First-principles data

We ran DFT-PBEsol on ZrAgSn (P63mc) and found that its ΔEf is -0.4 eV per atom.
When CaNi3Al2 (P6/mmm, No. 191) is calculated with LAK, the ΔEf is -0.4 eV per atom.
We ran DFT-PBEsol on CaPdZn6 (P4/mmm, No. 123) and found that its ΔEf is -0.2 eV per atom.
When LiAgAlGaS4 (I-4) is calculated with DFT-r2SCAN, the ΔEf is -1.0 eV per atom.
When Mn3ZnS2Te2 (Pm, No. 6) is calculated with DFT-r2SCAN, the ΔEf is -0.8 eV per atom.
When KAg2Cl3 (Immm, No. 71) is calculated with DFT-r2SCAN, the ΔEf is -1.2 eV per atom.
We ran DFT-PBEsol on Y2HfO5 (C2/c, No. 15) and found that its ΔEf is -3.6 eV per atom.
We ran MS1 on SrZnSi2N4 (I-4) and found that its ΔEf is -0.8 eV per atom.